DFT results

## Ge dangling bond back-bonded to three Si atoms near the SiO2/relaxed Si0.75Ge0.25(001) interface, 0.5 Å into the Si0.75Ge0.25 from interface 2, total charge 0, reaction: Ge• + HF → Ge-F + H
HSE06 + transition-state theory with a kT/h prefactor results
remark: one path at one site in one model; the released atom ends up bonded, not free; not checked against measurements
log10(kf/s⁻¹) with zero-point energy correction at 125 °C: -2.2
log10(kf/s⁻¹) with zero-point energy correction at 400 °C: 4.2

## V_O centre in the near-interface region of Al2O3 on cation-terminated In0.5Ga0.5As(001), 2.0 Å into the amorphous Al2O3 from interface 1, the upper cation-terminated (001) face of In0.5Ga0.5As against Al2O3, total charge 0, reaction: the O vacancy + H2 → 2 H on its cations
HISS + transition-state theory with a kT/h prefactor results
remark: one path at one site in one model; not checked against measurements
log10(kf/s⁻¹) with zero-point energy correction at 125 °C: 3.7
log10(kf/s⁻¹) with zero-point energy correction at 400 °C: 7.7
base-10 logarithm of the reverse rate constant (s⁻¹) including zero-point energy at 125 °C: -12.9
base-10 logarithm of the reverse rate constant (s⁻¹) including zero-point energy at 400 °C: -2.1